{"compound": "Cl-loss channel forming MoCl(CO)⁻ in DEA to gaseous MoCl2(CO)", "method": "ωB97M-V//ωB97X-D3(BJ)", "remark": "not checked against measurements; a ground state's spin is unsure", "thermochemical threshold energy at 0 K [eV]": 2.29}
{"compound": "the gas-phase dissociative ionization e⁻ + In(OH)2 → In(OH) + OH⁺ + 2 e⁻", "method": "r²SCAN-D4//ωB97X-D3(BJ)", "remark": "not checked against measurements", "thermochemical threshold energy at 0 K [eV]": 14.86}